First-principles data

At the HSE06 level, trigonal Ti₃VSi₂N₂ [P-3m1] shows a calculated VBM–CBM gap of 0.00 eV. At the r²SCAN level, tetragonal Ni₅PdIn₂ [I4/mmm] shows an elastic tensor component C13 of 140.0 GPa, an elastic tensor component C33 of 217.5 GPa, an elastic tensor component C44 of 103.3 GPa, a largest local spin magnetic moment μ_spin of 0.408 μ_B, a Hill-averaged Poisson ratio of 0.314 and an isotropic aggregate VP of 5.191 km/s. According to GW (G0W0@r²SCAN), tetragonal K₂CaBr₄ [I4/mmm] (with the lattice vectors of Rb₂CaBr₄) has a calculated direct band gap of 6.673 eV. At the revTPSS level, cubic BiRuO₃ [Pm-3m] shows a net spin moment of 0.20 μ_B/atom.